amorphous InGaZnO4 of low density (4.75 g/cm³), Ga atom (bonded to 4 O; 3.81 Å from the defect) at interstitial H (charge -1; as H on metal; nearest metals Zn at 1.7 Å, In at 2.1 Å, Zn at 2.9 Å, In at 2.9 Å and Ga at 3.3 Å) by r²SCAN (remark: not checked against measurements; a learned potential made the glass; usually not the lowest form at this charge; without the cell's charged background, about 0.2 eV higher per unit of positive charge; with the core hole its sign may differ) => initial-state Ga 1s binding-energy shift (relative to its element's mean in the defect-free film) 0.28 eV, initial-state Ga 1s binding-energy shift (relative to the same atom without the defect) -0.09 eV